{"compound": "RuSi (ruthenium monosilicide)", "space_group": "Pm-3m, #221", "system": "K diffusing by the vacancy mechanism, Si-site species + V_Si pair, chemical-potential range cut off by elemental precipitation or spontaneous vacancies, stability against other compounds not imposed", "method": "RPBE on r2SCAN geometries", "remark": "the same calculation in r2SCAN missed its lab check; may not be converged with the cell's size; diffusion in real samples may be far faster", "activation energy of diffusion with equilibrium vacancies, Ru-rich [eV]": 1.80, "activation energy of diffusion with equilibrium vacancies, Si-rich [eV]": 2.27}
{"compound": "RuTi", "space_group": "Pm-3m", "system": "Mg migration by the vacancy mechanism, on Ru's site, paired with a vacancy of Ru, rich limits set by the pure elements or spontaneous vacancies, ignoring other compounds", "method": "RPBE on r2SCAN geometries", "remark": "the same calculation in r2SCAN missed its lab check; an upper bound; diffusion in real samples may be far faster", "activation energy of diffusion with equilibrium vacancies, Ru-rich [eV]": 6.37, "activation energy of diffusion with equilibrium vacancies, Ti-rich [eV]": 4.89}
{"compound": "Nb₄N₃", "space_group": "I4/mmm, #139", "system": "Fe diffusing by the vacancy mechanism, Nb-site species + V_Nb pair, chemical-potential range cut off by elemental precipitation or spontaneous vacancies, stability against other compounds not imposed", "method": "PBEsol on r2SCAN geometries", "remark": "the same calculation in r2SCAN missed its lab check; diffusion in real samples may be far faster", "activation energy of diffusion with equilibrium vacancies, Nb-rich [eV]": 5.35, "activation energy of diffusion with equilibrium vacancies, N-rich [eV]": 3.32}
{"compound": "Ru₂Al₃", "space_group": "I4/mmm, #139", "system": "Na diffusing by the vacancy mechanism, Al-site species + V_Al pair, chemical-potential range cut off by elemental precipitation or spontaneous vacancies, stability against other compounds not imposed", "method": "PBEsol on r2SCAN geometries", "remark": "the same calculation in r2SCAN missed its lab check; an upper bound; diffusion in real samples may be far faster", "activation energy of diffusion with equilibrium vacancies, Ru-rich [eV]": 2.99, "activation energy of diffusion with equilibrium vacancies, Al-rich [eV]": 4.11}
{"compound": "MoSi₂ (molybdenum disilicide)", "space_group": "I4/mmm, #139", "system": "K diffusing by the vacancy mechanism, Si-site species + V_Si pair, chemical-potential range cut off by elemental precipitation or spontaneous vacancies, stability against other compounds not imposed", "method": "r2SCAN", "remark": "this method missed its lab check; may not be converged with the cell's size; diffusion in real samples may be far faster", "activation energy of diffusion with equilibrium vacancies, Mo-rich [eV]": 2.05, "activation energy of diffusion with equilibrium vacancies, Si-rich [eV]": 2.75}
{"compound": "MoC (molybdenum monocarbide)", "space_group": "P-6m2, #187", "system": "W diffusing by the vacancy mechanism, Mo-site species + V_Mo pair, chemical-potential range cut off by elemental precipitation or spontaneous vacancies, stability against other compounds not imposed", "method": "PBEsol on r2SCAN geometries", "remark": "the same calculation in r2SCAN missed its lab check; diffusion in real samples may be far faster", "activation energy of diffusion with equilibrium vacancies, Mo-rich [eV]": 9.79, "activation energy of diffusion with equilibrium vacancies, C-rich [eV]": 9.34}
{"compound": "TiSi₂ (titanium disilicide)", "space_group": "Cmcm, #63", "system": "Ni diffusing by the vacancy mechanism, on the Si site, paired with a V_Si, axes a < c < b, rich limits from the pure elements or spontaneous vacancy formation, competing phases ignored", "method": "optB86b-vdW on r2SCAN geometries", "remark": "the same calculation in r2SCAN missed its lab check; diffusion in real samples may be far faster", "activation energy of diffusion with equilibrium vacancies, Ti-rich [eV]": 1.49, "activation energy of diffusion with equilibrium vacancies, Si-rich [eV]": 2.34}
{"compound": "TiSi (titanium monosilicide)", "space_group": "Pnma, #62", "system": "Y diffusing by the vacancy mechanism, substituting for Ti, with an Ti vacancy partner, cell setting b < c < a, rich conditions bounded by the elemental phases or by spontaneous vacancy formation, other compounds neglected", "method": "RPBE on r2SCAN geometries", "remark": "the same calculation in r2SCAN missed its lab check; diffusion in real samples may be far faster", "activation energy of diffusion with equilibrium vacancies, Ti-rich [eV]": 6.12, "activation energy of diffusion with equilibrium vacancies, Si-rich [eV]": 4.64}
{"compound": "Cu (copper)", "space_group": "Fm-3m, #225", "system": "Bi diffusing by the vacancy mechanism, occupying the Cu lattice site, associated with a missing Cu atom", "method": "r2SCAN", "remark": "this method missed its lab check on differences between solutes", "Ea for diffusion, equilibrium cv [eV]": 1.45, "activation energy for diffusion with a frozen-in vacancy concentration [eV]": 0.29}
{"compound": "RuAl (ruthenium aluminide)", "space_group": "Pm-3m, #221", "system": "Re diffusing by the vacancy mechanism, solute Re substituted for Ru plus an Ru vacancy as the starting pair, whose minimum-energy configuration has Re on the Al site, rich conditions bounded by the pure elements or by vacancies forming spontaneously, ignoring competing phases", "method": "RPBE on r2SCAN geometries", "remark": "the same calculation in r2SCAN missed its lab check; an upper bound; diffusion in real samples may be far faster", "activation energy of diffusion with equilibrium vacancies, Ru-rich [eV]": 3.61, "activation energy of diffusion with equilibrium vacancies, Al-rich [eV]": 2.34}
{"compound": "V₂AlC (vanadium aluminum carbide)", "space_group": "P6₃/mmc, #194", "system": "Rh diffusing by the vacancy mechanism, occupying the Al lattice site, associated with a missing Al atom", "method": "optB86b-vdW on r2SCAN geometries", "remark": "the same calculation in r2SCAN missed its lab check; diffusion in real samples may be far faster", "diffusion activation energy at the equilibrium vacancy concentration, bulk Al reference [eV]": 3.87}
{"compound": "W₂C (ditungsten carbide)", "space_group": "P-31m, #162", "system": "Y diffusing by the vacancy mechanism, W-site species + V_W pair, chemical-potential range cut off by elemental precipitation or spontaneous vacancies, stability against other compounds not imposed", "method": "optB86b-vdW on r2SCAN geometries", "remark": "the same calculation in r2SCAN missed its lab check; diffusion in real samples may be far faster", "activation energy of diffusion with equilibrium vacancies, W-rich [eV]": 4.58, "activation energy of diffusion with equilibrium vacancies, C-rich [eV]": 4.50}
{"compound": "ZrN", "space_group": "Fm-3m", "system": "Sb migration by the vacancy mechanism, on N's site, paired with a vacancy of N, rich limits set by the pure elements or spontaneous vacancies, ignoring other compounds", "method": "RPBE on r2SCAN geometries", "remark": "the same calculation in r2SCAN missed its lab check; diffusion in real samples may be far faster", "activation energy of diffusion with equilibrium vacancies, Zr-rich [eV]": 2.66, "activation energy of diffusion with equilibrium vacancies, N-rich [eV]": 4.64}
{"compound": "Ta₂N (ditantalum nitride)", "space_group": "P-31m, #162", "system": "Rh diffusing by the vacancy mechanism, Ta-site species + V_Ta pair, chemical-potential range cut off by elemental precipitation or spontaneous vacancies, stability against other compounds not imposed", "method": "optB86b-vdW on r2SCAN geometries", "remark": "the same calculation in r2SCAN missed its lab check; diffusion in real samples may be far faster", "activation energy of diffusion with equilibrium vacancies, Ta-rich [eV]": 5.43, "activation energy of diffusion with equilibrium vacancies, N-rich [eV]": 3.89}
{"compound": "ZrB₂ (zirconium diboride)", "space_group": "P6/mmm, #191", "system": "La diffusing by the vacancy mechanism, Zr-site species + V_Zr pair, chemical-potential range cut off by elemental precipitation or spontaneous vacancies, stability against other compounds not imposed", "method": "PBEsol on r2SCAN geometries", "remark": "the same calculation in r2SCAN missed its lab check; may not be converged with the cell's size; diffusion in real samples may be far faster", "activation energy of diffusion with equilibrium vacancies, Zr-rich [eV]": 11.64, "activation energy of diffusion with equilibrium vacancies, B-rich [eV]": 8.40}
{"compound": "W", "space_group": "Pm-3n", "system": "Si migration by the vacancy mechanism, on W's site, paired with a vacancy of W", "method": "RPBE on r2SCAN geometries", "remark": "the same calculation in r2SCAN missed its lab check on differences between solutes", "Ea for diffusion, equilibrium cv [eV]": 5.73, "activation energy for diffusion with a frozen-in vacancy concentration [eV]": 2.26}
{"compound": "NiAl", "space_group": "Pm-3m", "system": "Ru migration by the vacancy mechanism, starting from Ru on Al's site and a vacancy of Al, whose lowest pair has Ru moved to Ni's site, rich limits set by the pure elements or spontaneous vacancies, ignoring other compounds", "method": "r2SCAN", "remark": "this method missed its lab check; a lower, disordered structure isn't counted; an upper bound; diffusion in real samples may be far faster", "activation energy of diffusion with equilibrium vacancies, Ni-rich [eV]": 2.90, "activation energy of diffusion with equilibrium vacancies, Al-rich [eV]": 3.95}
{"compound": "Mo₂C (dimolybdenum carbide)", "space_group": "Pbcn, #60", "system": "vanadium diffusing by the vacancy mechanism, on the Mo site, paired with a V_Mo, axes a < c < b, rich limits from the pure elements or spontaneous vacancy formation, competing phases ignored", "method": "PBEsol on r2SCAN geometries", "remark": "the same calculation in r2SCAN missed its lab check; a structure wasn't relaxed in its final electronic state; diffusion in real samples may be far faster", "activation energy of diffusion with equilibrium vacancies, Mo-rich [eV]": 5.60, "activation energy of diffusion with equilibrium vacancies, C-rich [eV]": 5.30}
{"compound": "WC (tungsten carbide)", "space_group": "P-6m2, #187", "system": "Re diffusing by the vacancy mechanism, W-site species + V_W pair, chemical-potential range cut off by elemental precipitation or spontaneous vacancies, stability against other compounds not imposed", "method": "RPBE on r2SCAN geometries", "remark": "the same calculation in r2SCAN missed its lab check; diffusion in real samples may be far faster", "activation energy of diffusion with equilibrium vacancies, W-rich [eV]": 9.96, "activation energy of diffusion with equilibrium vacancies, C-rich [eV]": 9.55}
{"compound": "Nb₂N (diniobium nitride)", "space_group": "P-31m, #162", "system": "Be diffusing by the vacancy mechanism, Nb-site species + V_Nb pair, chemical-potential range cut off by elemental precipitation or spontaneous vacancies, stability against other compounds not imposed", "method": "RPBE on r2SCAN geometries", "remark": "the same calculation in r2SCAN missed its lab check; diffusion in real samples may be far faster", "activation energy of diffusion with equilibrium vacancies, Nb-rich [eV]": 4.86, "activation energy of diffusion with equilibrium vacancies, N-rich [eV]": 3.65}
{"compound": "MoP (molybdenum phosphide)", "space_group": "P-6m2, #187", "system": "Pd diffusing by the vacancy mechanism, Mo-site species + V_Mo pair, chemical-potential range cut off by elemental precipitation or spontaneous vacancies, stability against other compounds not imposed", "method": "optB86b-vdW on r2SCAN geometries", "remark": "the same calculation in r2SCAN missed its lab check; a structure wasn't relaxed in its final electronic state; an upper bound; diffusion in real samples may be far faster", "activation energy of diffusion with equilibrium vacancies, Mo-rich [eV]": 5.94, "activation energy of diffusion with equilibrium vacancies, P-rich [eV]": 4.57}
{"compound": "Ta (tantalum)", "space_group": "Im-3m, #229", "system": "La diffusing by the vacancy mechanism, occupying the Ta lattice site, associated with a missing Ta atom", "method": "optB86b-vdW on r2SCAN geometries", "remark": "the same calculation in r2SCAN missed its lab check on differences between solutes", "Ea for diffusion, equilibrium cv [eV]": 3.28, "activation energy for diffusion with a frozen-in vacancy concentration [eV]": 0.09}
{"compound": "TiC", "space_group": "Fm-3m", "system": "Hf migration by the vacancy mechanism, on Ti's site, paired with a vacancy of Ti, rich limits set by the pure elements or spontaneous vacancies, ignoring other compounds", "method": "PBEsol on r2SCAN geometries", "remark": "the same calculation in r2SCAN missed its lab check; a lower path may be missing; diffusion in real samples may be far faster", "activation energy of diffusion with equilibrium vacancies, Ti-rich [eV]": 10.83, "activation energy of diffusion with equilibrium vacancies, C-rich [eV]": 10.16}
{"compound": "RhAl (rhodium aluminide)", "space_group": "Pm-3m, #221", "system": "Cr diffusing by the vacancy mechanism, Al-site species + V_Al pair, chemical-potential range cut off by elemental precipitation or spontaneous vacancies, stability against other compounds not imposed", "method": "PBEsol on r2SCAN geometries", "remark": "the same calculation in r2SCAN missed its lab check; diffusion in real samples may be far faster", "activation energy of diffusion with equilibrium vacancies, Rh-rich [eV]": 3.08, "activation energy of diffusion with equilibrium vacancies, Al-rich [eV]": 5.02}